DFT results

Calculations on Cd-substituted BAs (F-43m, B-site dopant fraction 3.12%, dopant concentration 1.1×10²¹ cm⁻³) (periodic neutral impurities, r2SCAN lattice of the undoped host, spin-orbit coupling neglected) with TASK on r2SCAN geometries (remark: the same calculation in HSE06 missed its lab check; the mass is rough, as the band is strongly mixed) yield a hole optical effective mass of 0.350 m_0 and a bare free-carrier plasmon energy of 2.12 eV. Calculations on the etch step (*Si)2SiCl2 → the surface without it + SiCl2(g) (SiCl2 leaving; once the site has reacted with 1 Cl2) on Si(111), with one Cl on each top Si atom (1.15 nm² cell) with HSE06-D3(BJ)//r2SCAN+rVV10 (remark: not checked against measurements; an adsorbed atom starts beneath the surface; includes the strain of a crowded layer; other bonds change too) yield a reaction energy to the adsorbed products, before desorption of 0.61 eV. Calculations on a Ga atom (bonded to 4 O at 1.83 to 1.89 Å) (the lower in coupling of 2 such) in a-In-Ga-O (cation ratio In:Ga = 1:1) (pristine, quenched model 8) with LAK on r2SCAN geometries (remark: such values missed their lab check; a learned potential made the glass; the sign means little, as η is near 1) yield a ⁷¹Ga QCC (C_Q) of -16.1 MHz. With rev-vdW-DF2, we obtain for an ordered monolayer of the alkene C12H7F17 (C-H* + R-CH=CH2 → C-CH2CH2R*, R = 1H,1H,2H,2H-perfluorodecyl) on diamond(111), with one H on each top C atom (2.61 molecules per nm², 1 per cell) (remark: this kind of calculation missed its lab check; such changes were mostly too negative) a work function shift ΔΦ on coating (vacuum-level step, excluding band bending) of 0.28 eV.